Q: What does r2SCAN+rVV10 with HSE06 band edges give for a Rh-for-Ge substitution in alpha-GeTe (in the growth that favours it most, with chemical potentials relative to the elements of -1.58 eV for Rh and -0.08 eV for Ge) (remark: not checked against measurements)?
A: The defect formation energy ΔH_D,q (q = -2, E_F = E_V) is 2.51 eV and the defect formation energy ΔH_D,q (q = -3, E_F = E_V) is 2.69 eV.

Task: estimate the r2SCAN with HSE06 band edges result for interstitial Cr in ZnInGaO4 (R3m) (in the growth that favours it most, with chemical potentials relative to the elements of -1.77 eV for Cr) (remark: a lower state may be missing; an unsure finite-size correction; the guest may have taken a host atom's site; not checked against measurements).
Answer: defect formation energy ΔH_D,q (q = +5, E_F = E_V) -5.64 eV and defect formation energy ΔH_D,q (q = +4, E_F = E_V) -5.39 eV

Q: What does r2SCAN with HSE06 band edges give for the Mn interstitial in monoclinic ZrO2 (#14) (in the growth that favours it most, with chemical potentials relative to the elements of 0 eV for Mn) (remark: a lower state may be missing; not checked against measurements)?
A: The defect formation energy ΔH_D,q (q = +3, E_F = E_V) is -7.16 eV, the defect formation energy ΔH_D,q (q = +2, E_F = E_V) is -4.87 eV, the defect formation energy ΔH_D,q (q = +1, E_F = E_V) is -0.94 eV, the defect formation energy ΔH_D,q (q = 0, E_F = E_V) is 3.51 eV, the defect formation energy ΔH_D,q (q = -1, E_F = E_V) is 7.94 eV and the defect formation energy ΔH_D,q (q = -2, E_F = E_V) is 13.01 eV.

Q: What does r2SCAN with HSE06 band edges give for interstitial W in ferroelectric LiTaO3 (R3c) (in the growth that favours it most, with chemical potentials relative to the elements of 0 eV for W) (remark: a lower state may be missing; not checked against measurements)?
A: The defect formation energy ΔH_D,q (q = +1, E_F = E_V) is 0.41 eV and the defect formation energy ΔH_D,q (q = 0, E_F = E_V) is 4.97 eV.